DFT results

formula & space group & method & remark & hole eff. mass (directional harmonic avg.) [m_0] \\
\hline
Pb$_2$Sn$_3$O$_8$ & C2/m & r²SCAN & doubtful & 1.151 \\